Simulation summary

Task: estimate the HSE06 ΔSCF on r²SCAN geometries result for a Zn atom (neighbours O at 1.84, 1.85 and 1.96 Å; nearest metal In at 3.03 Å; 2.2 Å from the defect) at an O vacancy (charge +2; the missing O was bonded to 1 Ga and 3 Zn; nearest metals Zn at 2.2 Å, Ga at 2.2 Å, Zn at 2.2 Å, Zn at 2.6 Å and Ga at 3.2 Å) in amorphous In-Ga-Zn-O (In:Ga:Zn = 2:1:3) (remark: not checked against measurements; a learned potential made the glass; includes a lasting rearrangement of the glass; without the cell's charged background, about 0.2 eV higher per unit of positive charge).
Answer: Zn 2p chemical shift in binding energy, referenced to the average of all Zn sites in the defect-free film 0.57 eV